crystal & functional & d(Zr-F) to the leaving ligand in the reactant [angstrom] & total bond order to the leaving ligand (Wiberg-Mayer analysis) & relaxed force constant of the breaking bond [N/m] & Bader charge of the leaving ligand in the reactant [e] & unrelaxed electronic dissociation energy [kJ/mol] \\
\hline
gas-phase reaction ZrF3Cl → ZrF2Cl + F & PBE0-D3(BJ) & 1.884 & 0.86 & 416 & -0.69 & 658 \\